Task: estimate the HSE result for a β-NaCaAlF6(10-10) slab (outermost layer F, subsurface F, F and Na, from the bulk band edges).
Answer: ionization energy 11.1 eV

Q: What does r²SCAN give for a neutral aluminum vacancy in Pd8Al21 (space group I41/a, #88) (site 16f at 0.07 0.16 0.35, Al-rich)?
A: The formation energy is 0.4 eV.